Computed values

According to r2SCAN meta-GGA, Ti2NiIr (Fm-3m) has a nearest neighbours (Ti–Ir) of 2.64 Å and a nearest neighbours (Ti–Ni) of 2.64 Å. At the HSE06 hybrid DFT level, PuNaH2Br8 (P-1) shows a calculated least direct gap of 1.56 eV. According to r2SCAN+rVV10, PtGeF6 (C2/m) has an elastic constant (C44) of 36.1 GPa, an elastic constant (C55) of 16.8 GPa, an elastic constant (C66) of 15.4 GPa, an elastic constant (C15) of -3.0 GPa, an elastic constant (C25) of -13.4 GPa and an elastic constant (C35) of -11.8 GPa. At the r2SCAN meta-GGA level, Mn2CrSi (Fm-3m) shows a mean Bader basin volume (Mn) of 12.3 Å³, a mean Bader basin volume (Cr) of 12.2 Å³ and a mean Bader basin volume (Si) of 17.4 Å³. At the r2SCAN+rVV10 level, CaAgBi2 (P4/mmm) shows a states at Fermi level with spin-orbit coupling of 0.38 per eV per atom. According to r2SCAN meta-GGA, YGa2 (I41/amd) has a bulk modulus of 84 GPa. At the r2SCAN meta-GGA level, Zn5CuPd6 (Cmmm) shows an interband ε2 (0.5 eV) of 27, an interband ε2 (0.75 eV) of 14, an interband ε2 (1 eV) of 15, an interband ε2 (1.25 eV) of 14, an interband ε2 (1.5 eV) of 14 and an interband ε2 (2 eV) of 13. According to r2SCAN meta-GGA, Pd2RuSc3 (P4/mmm) has a colour CIELAB (L*) of 72, a colour CIELAB (a*) of 6, a colour CIELAB (b*) of 7 and a colour CIELAB (C*) of 9.